Yb$_{2}$Si$_{5}$N$_{8}$ (space group Cc, No. 9) was studied in r2SCAN meta-GGA, where its shortest Si–N bond length equals 1.67 Å and its shortest Yb–N bond length equals 2.32 Å.
Within r2SCAN meta-GGA, AuCu$_{3}$Hf$_{2}$ (space group P4mm, No. 99) is found to have a bulk elastic modulus of 153 GPa.